{"compound": "RbSbO₂", "space_group": "C2/c, monoclinic", "method": "r2SCAN meta-GGA", "ε_∞": 3.39, "phonon contribution to the static permittivity": 5.90, "optical index n": 1.84, "refractive index anisotropy (Δn)": 0.262, "R (below E_g)": 0.088, "electronic polarisability [Å³ per formula unit]": 8.93}
{"compound": "Ni₂CoO₂(BO₃)", "space_group": "Pbam, orthorhombic", "method": "HSE06 hybrid DFT", "ε_∞": 4.75, "optical index n": 2.18, "refractive index anisotropy (Δn)": 0.141, "R (below E_g)": 0.138, "electronic polarisability [Å³ per formula unit]": 10.7}
{"compound": "Mg2NiO4", "space_group": "Imma", "method": "HSE06 hybrid DFT", "ε_∞": 4.93, "optical index n": 2.22, "refractive index anisotropy (Δn)": 0.645, "R (below E_g)": 0.144, "electronic polarisability [Å³ per formula unit]": 9.50}
{"compound": "BaSrMg2F8", "space_group": "I-4", "method": "HSE06 hybrid DFT", "ε_∞": 2.02, "optical index n": 1.42, "refractive index anisotropy (Δn)": 0.007, "R (below E_g)": 0.030, "electronic polarisability [Å³ per formula unit]": 11.1}